Calculated properties

| formula | symmetry | functional | magnetic moment [μB/atom] |
|---|---|---|---|
| CoCuAl | P4/nmm | PBEsol | 0.41 |